Calculated properties

compound; space group; functional; bulk modulus [GPa]
CdZn2Se3; P3m1; PET-OMAD-S (machine-learned potential); 57